gaseous SiCl3(acac), name: (acetylacetonato)trichlorosilane by ωB97X-D3(BJ) → smallest angle between Si–Cl and Si–O bonds at the same Si atom 85 °, largest Cl–Si–O bond angle 178 °, θ(O–Si–O) 88 °